body-centered cubic Ta, (001) plane strained biaxially by +1%; DFT-r2SCAN; ab-plane ρ × λ 4.459 10⁻¹⁶ Ω m²; product of resistivity and electron mean free path along the c direction 4.196 10⁻¹⁶ Ω m²; strain energy per atom 2.137 meV/atom; ⟨σ$_∥$⟩ (tension positive) 2.011 GPa
TiNiSi (space group F-43m); DFT-PBEsol (remark: doubtful); average electronic part of the relative permittivity 21.31; Tr(κ$_L$)/3 at 300 K 36.77 W/(m·K); isotopically pure lattice thermal conductivity κ$_{pure}$ at 300 K, averaged over x, y and z 41.95 W/(m·K); isotropically averaged refractive index n(λ → ∞) 4.617
Hf3VN4 (space group Pm-3m); DFT-PBEsol (remark: not the ground state); elastic modulus C$_{44}$ 130.3 GPa; maximum local spin moment 1.324 Bohr magnetons; Hill-averaged Poisson ratio 0.237; v$_L$ (polycrystal) 6.417 km s⁻¹; transverse wave speed c$_T$ in a polycrystalline solid 3.765 km s⁻¹; Debye temperature from elastic wave velocities 560.5 K
SrCd2As2 (space group P-3m1); WC; computed energy gap 0.16 eV